{"formula": "tetragonal intermetallic Sn2CuIn", "sg": "P4/mmm, No. 123", "case": "cell parameters taken from Ag2CuIn", "xc": "DFT (LDA)", "density of states N(E) averaged over approximately E_F ± 0.2 eV [states/eV per atom]": 0.366}
{"formula": "tetragonal intermetallic Pd2Cu2Sn", "sg": "I4mm, No. 107", "xc": "DFT (r2SCAN)", "density of states N(E) averaged over approximately E_F ± 0.2 eV [states/eV per atom]": 0.364}
{"formula": "TiAu5", "sg": "Cmmm", "case": "at 15 GPa", "xc": "BLYP", "density of states N(E) averaged over approximately E_F ± 0.2 eV [states/eV per atom]": 0.703, "spin polarization near E_F [%]": 25.88, "maximum site-projected spin moment [μB]": 0.518}
{"formula": "cubic intermetallic TiTaW2", "sg": "F-43m, No. 216", "xc": "DFT (LDA)", "density of states N(E) averaged over approximately E_F ± 0.2 eV [states/eV per atom]": 1.046, "average Fermi velocity [10⁵ m/s]": 5.593}
{"formula": "tetragonal intermetallic Ti2PtRe", "sg": "P4/mmm, No. 123", "xc": "optB86b-vdW", "density of states N(E) averaged over approximately E_F ± 0.2 eV [states/eV per atom]": 0.661, "average Fermi velocity [10⁵ m/s]": 3.910}
{"formula": "monoclinic intermetallic Co2PtNi2", "sg": "C2/m, No. 12", "xc": "PBEsol+SOC", "density of states N(E) averaged over approximately E_F ± 0.2 eV [states/eV per atom]": 1.184, "maximum site-projected spin moment [μB]": 1.698, "highest atom-resolved orbital moment m_L in absolute value [μB]": 0.084}
{"formula": "tetragonal intermetallic Pd2AuZn3", "sg": "P4/mmm, No. 123", "xc": "hybrid DFT (HSE06)", "density of states N(E) averaged over approximately E_F ± 0.2 eV [states/eV per atom]": 0.211, "arithmetic mean of the Voigt and Reuss shear moduli [GPa]": 50.08, "E_VRH [GPa]": 133.8, "C11 [GPa]": 191.3, "C12 [GPa]": 94.04, "C13 [GPa]": 122.6}
{"formula": "tetragonal intermetallic Mg2RuPtCu4", "sg": "I4/mmm, No. 139", "xc": "WC", "density of states N(E) averaged over approximately E_F ± 0.2 eV [states/eV per atom]": 0.596, "maximum site-projected spin moment [μB]": 0.000}
{"formula": "cubic intermetallic CaCu4In", "sg": "F-43m, No. 216", "case": "-0.75% axial strain in the [001] direction", "xc": "v2-sregTM", "density of states N(E) averaged over approximately E_F ± 0.2 eV [states/eV per atom]": 0.469}
{"formula": "Au2AgZn4", "sg": "R-3m", "xc": "DFT (LDA)", "density of states N(E) averaged over approximately E_F ± 0.2 eV [states/eV per atom]": 0.263}
{"formula": "monoclinic intermetallic CoCu2", "sg": "C2/m, No. 12", "case": "cell parameters taken from IrCu2", "xc": "DFT (LDA)", "density of states N(E) averaged over approximately E_F ± 0.2 eV [states/eV per atom]": 1.048, "spin polarization near E_F [%]": -69.96, "maximum site-projected spin moment [μB]": 1.563}
{"formula": "D1a MoNi4", "case": "+3% (001) biaxial strain", "xc": "HISS", "density of states N(E) averaged over approximately E_F ± 0.2 eV [states/eV per atom]": 0.499, "strain energy [meV/atom]": 13.71, "half-trace of the in-plane stress tensor (compression negative) [GPa]": 6.366}